First-principles data

| Compound | System | Theory | Remark | Shortest bond length O-Al [Å] | Longest bond length O-Al [Å] | Bond length O-W (to the adsorbate) [Å] |
|---|---|---|---|---|---|---|
| bare, unpassivated (0001) surface of the α polymorph of Al2O3 | surface O atom (bonded to 3 Al, and to W of the adsorbate; 0.2 Å below the adsorbate-free surface's top heavy atom; one of 2 alike) beside the adsorbed product of the step WF5* → WF4* + F* (earlier: WF6 dissociates at its bond to F), surface coverage 0.73 nm⁻² | r2SCAN+rVV10 | the product may have lower forms | 1.85 | 1.99 | 2.08 |